First-principles data

crystal  space group  system  method  remark  result
GeNb6O16  C2/c  -  DFT-r2SCAN  -  calculated minimum direct band gap 2.24 eV
NiSnO3  R3c  -  DFT-HSE06  -  calculated band gap 3.0 eV
Nb2B  I4/mcm  -  DFT-r2SCAN  -  ρ 7.92 g/cm³; energy relative to competing phases 91 meV per atom; cohesive energy of the solid 6.85 eV/atom; density of states at the Fermi energy 0.54 per eV per atom
Cu3CaO4  Pm-3n  ion: O, by: vacancy, directions: 3  a search for hops corrected in HSE06 (with a learned potential, which alone relaxed some or all structures)  here with no correction for the supercell's size  E_m(V_O) for 3D percolation (HSE06) 0.45 eV
scandium orthoaluminate perovskite  Pnma  -  DD-r²SCANH  -  calculated band gap 7.7 eV
TcSi15N31F  R3  -  DFT-r2SCAN  -  cell volume per atom 8 A^3/atom
strontium oxyorthosilicate  I4/mcm  -  DFT-r2SCAN  -  ρ 4.83 g/cm³; energy relative to competing phases 11 meV per atom; cohesive energy of the solid 5.91 eV/atom
ordered RhIn0.5Al0.5  P4/mmm  (110) surface  r²SCAN+rVV10  -  surface energy 2.0 J/m^2